Computed values

HSE06 predicts that a •N≡Ga3 dangling bond with an added H, near the interface of Si3N4 on polar-face GaN (1.1 Å into the GaN from interface 2, the N face, (000-1), of GaN against Si3N4) (remark: one site in one model; a lower structure may be missing; not checked against measurements) has an energy gained by binding H, relative to interstitial H 4.9 Å into GaN, for E_F at the GaN valence-band edge of 1.19 eV, a H trapping energy relative to the H interstitial 4.9 Å into GaN (positive = bound), E_F at the gap center of GaN of 2.55 eV and a binding energy (positive if bound) relative to interstitial H 4.9 Å into the GaN, Fermi level at the CBM of GaN of 2.55 eV.